Calculated properties

Mo(N(CH$_{3}$)$_{2}$) surface species on the (111) facet of Mo by rev-vdW-DF2 -> shortest adsorbate-surface Mo-Mo bond length 2.48 angstrom, minimum adsorbate–surface N–Mo distance 2.19 angstrom, Mo–N bond length in the adsorbate 2.16 angstrom, C–N bond length in the adsorbate 1.48 angstrom